Crystal & Symmetry & Case & Functional & Remark & Result \\
\hline
AlN(10-10), with one NH2 on each top Al and one H on each top N & - & N atom (in C6H18N3Sn; bonded to 2 C and Sn; accepting an H bond from N) of the adsorbed product of the step N-H* + Sn(NMe2)4 → N-Sn(NMe2)3* + HNMe2, coverage 1.08 per nm² & PBEsol ΔSCF on r²SCAN+rVV10 geometries & not checked against measurements; the product may have lower forms & core-level N 1s binding-energy shift (relative to N bonded to 2 C and Sn in gaseous Sn(NMe2)4) -1.60 eV \\
SiO2 on the polar faces of GaN & - & N atom (bonded to 1 Si at 1.70 Å and 3 Ga at 2.03 to 2.08 Å; bonded to the added Si; 1.3 Å into the GaN from the interface at the Ga face (0001) of GaN) at a Ga dangling bond (backed by three N) with Si in place of the Ga (charge +2; 1.3 Å into the GaN from the interface at the Ga face (0001) of GaN) in a stack & r²SCAN ΔSCF on HSE06 geometries & atoms' shifts narrowly missed their lab check; one small model of the interface & core-level N 1s binding-energy shift (relative to the mean line inside the GaN without the defect) 1.42 eV \\
amorphous InGaZnO4 with 6.9 OH per nm² & - & N atom (in C2H7NSi; bonded to 2 C and Si; accepting an H bond from O) of the adsorbed product of the step O-H* + O-SiH(NMe2)2* → (O)2SiH(NMe2)* + HNMe2 (earlier: SiH(NMe2)3 binds at O-H and loses NMe2 as HNMe2), coverage 0.86 per nm² & PBEsol ΔSCF on r²SCAN+rVV10 geometries & not checked against measurements; one small patch, and a learned potential made the glass; the surface is metastable, as it has a lower form; the product may have lower forms & core-level N 1s binding-energy shift (relative to N bonded to 2 C and Si in gaseous SiH(NMe2)3) -0.71 eV \\
Si(001)–Si₂N₂O interface & - & N atom (bonded to 3 Si at 1.69 to 1.78 Å; 4.3 Å from the defect's centre; 1.7 Å into the amorphous Si2N2O from the interface) at an N vacancy (charge +1; 0.7 Å into the amorphous Si2N2O from the interface) in a stack & r²SCAN ΔSCF on HSE06 geometries & atoms' shifts narrowly missed their lab check; one small model of the interface; atoms move off their sites; not converged with the cell's size & core-level N 1s binding-energy shift (relative to the same atom without the defect) 0.00 eV \\
OH/NH-terminated β-Si₃N₄(0001) with 6.0 OH nm⁻² and 6.0 NH nm⁻² & - & N atom (in C16H40N4Ta, which has no bond to the surface; bonded to H, 2 C and Ta; donating an H bond to O) of reacted Ta(NtBu)(NEt2)3 (turned into C16H40N4Ta (with H from the slab, with no bond to the surface)), adsorbed at a surface density of 0.67 × 10¹⁴ per cm² & HSE06 ΔSCF on r²SCAN+rVV10 geometries & not checked against measurements; the surface is metastable, as it has a lower form; other products may be lower & core-level N 1s binding-energy shift (relative to N bonded to 2 C and Ta in gaseous Ta(NtBu)(NEt2)3) 2.53 eV \\
amorphous Al2O3 with 7.2 OH per nm² & - & N atom (bonded to C and Mo; accepting an H bond from O; one of 2 alike) of intact adsorbed Mo(NtBu)2(NMe2)2, coverage 0.45 per nm² & PBEsol ΔSCF on r²SCAN+rVV10 geometries & not checked against measurements; one small patch, and a learned potential made the glass; the surface is metastable, as it has a lower form; at best metastable, as a reacted form is lower; a bond of the surface opens & core-level N 1s binding-energy shift (relative to N bonded to C and Mo in gaseous Mo(NtBu)2(NMe2)2) 0.73 eV \\
monoclinic O₂Zr & - & nearest-neighbor Ge_Zr–N_O pair, charge +1, on the O site with 3 Zr at 2.05 to 2.16 Å, atom: N with 1 O at 1.49 Å, 1 Ge at 1.88 Å and 2 Zr at 2.26 to 2.44 Å, part of the defect & PBEsol ΔSCF on r²SCAN geometries & such values missed their lab check & core-level N 1s binding-energy shift (relative to N on O's site at charge -1) 3.31 eV \\
h-BN & P6₃/mmc, #194 & nearest-neighbor Mg_B–Hᵢ pair, at the measured lattice, charge 0, atom: N with 2 B at 1.39 to 1.40 Å and 1 Mg at 1.91 Å, 1.6 Å from the defect & HSE06 ΔSCF on r²SCAN geometries & such values missed their lab check & core-level N 1s binding-energy shift (relative to the perfect crystal) -2.26 eV \\
fully strained Al₀.₂₅Ga₀.₇₅N on (0001) GaN & - & N atom (bonded to 4 Ga at 1.93 to 1.97 Å; 3.2 Å from the defect's centre; 6.2 Å into the GaN from the interface at the N face (000-1) of GaN) at an N vacancy (charge +1; 6.2 Å into the GaN from the interface at the N face (000-1) of GaN) in a stack & HSE06 ΔSCF & atoms' shifts narrowly missed their lab check; one small model of the interface; the alloy is an ordered stand-in & core-level N 1s binding-energy shift (relative to the mean line inside the GaN without the defect) 0.41 eV \\
amorphous HfO₂ with 6.7 F atoms/nm² & - & N atom (bonded to N) of intact adsorbed N2O, adsorbed at a surface density of 0.84 × 10¹⁴ per cm² & PBEsol ΔSCF on r²SCAN+rVV10 geometries & not checked against measurements; one small patch, and a learned potential made the glass; the surface is metastable, as it has a lower form; less sure, as electrons probably drifted into a level that the hole pulls down & core-level N 1s binding-energy shift (relative to N bonded to N in gaseous N2O) -0.46 eV \\
hydroxylated anatase TiO₂(001) surface (4.7 terminal OH/nm²) & - & N atom (bonded to 2 C, and to Ti of the surface) of intact adsorbed imidazole, adsorbed at a surface density of 0.78 × 10¹⁴ per cm² & HSE06 ΔSCF on r²SCAN+rVV10 geometries & not checked against measurements; the real surface's full reconstruction is left out & core-level N 1s binding-energy shift (relative to N bonded to 2 C in gaseous imidazole) 0.73 eV \\
cubic diamond (C) & - & nearest-neighbor Al_C–N_C pair, charge -2, atom: N with 2 C at 1.36 Å and 1 Al at 1.68 Å, part of the defect & r²SCAN ΔSCF & such values missed their lab check; one k-point can split like atoms by about 0.3 eV & core-level N 1s binding-energy shift (relative to N on C's site at charge +1) -8.20 eV; initial-state part of the N 1s shift (relative to N on C's site at charge +1) -8.89 eV; final-state (screening) part of the N 1s shift (relative to N on C's site at charge +1) 0.69 eV \\